Computed values

thermal ALD of Co on Co(0001) from CoCl2, then O2, then H2, doses: 10 Pa for 2 s then 100 Pa for 10 s then 100 Pa for 10 s, with 5 s purges
functional: a mean-field microkinetic model on RPBE//rev-vdW-DF2 (worse than guessing on published processes)
remark: this model missed its lab check; growth may be false or begin too cold, as the functionals may put it too far downhill; no growth of Co; that may be false, as this functional puts deposition too far uphill
net Co growth per cycle (400 °C): 0.00 atoms/nm²